First-principles data

Formula  Space group  System  Method  Remark  Result  measured
CaIn2O4  Cmcm  -  PBE0-1/3  -  computed band-gap energy 4.76 eV  CaIn2O4 (Pnma): band gap = 3.2 eV (powder, approximate, RuO2-loaded photocatalyst)
GaAs  -  Cu_{Ga} defect, 1 in 16  r²SCAN  doubtful: the moment doesn't fit the electron count, so bands are partly filled on this k-mesh  net spin magnetization integrated over the cell 0.889 Bohr magnetons; largest single-site spin moment (m_max) 0.167 Bohr magnetons  -